Simulation summary

Compound, Case, Method, Remark, IR intensity per cell with the field normal to the surface [km/mol]
(101) surface of α-cristobalite SiO2 with 4.9 Q³ silanols/nm², "band of the Si-O stretch of OH bonded to Si (mixed with the motion of the slab's own bonds; bend of OH bonded to Si; the higher in wavenumber of 2 such; 4 modes per cell) at the reacting site after the step O-H* + MoCl5 → O-MoCl4* + HCl, slab model with a cell area of 1.6 nm²", rev-vdW-DF2, not checked against measurements; the product may have lower forms, 150